Simulation summary

gaseous AlHCl2, name: dichlorohydridoaluminium | binary-encounter-Bethe (BEB) theory on Hartree-Fock orbitals with an ωB97M-V threshold (remark: not checked against measurements) | total cross section for ionization by electron impact at 12 eV: 0.0327 Å² | total cross section for ionization by electron impact at 15 eV: 1.11 Å² | total cross section for ionization by electron impact at 20 eV: 3.63 Å² | total cross section for ionization by electron impact at 30 eV: 6.75 Å² | total cross section for ionization by electron impact at 50 eV: 9.04 Å² | total cross section for ionization by electron impact at 70 eV: 9.33 Å²
Ruddlesden-Popper phase Ca2ZrO4, (001) film, in-plane strain ε_xx = ε_yy = -2%, space group Pbca | PBEsol (remark: not checked against measurements) | wavenumber of the lowest-lying optic mode at the Brillouin-zone centre (28-atom cell, no LO–TO splitting): 81 cm^-1 | ω_max(Γ) (optical modes, 28-atom cell, no LO-TO splitting): 765 cm^-1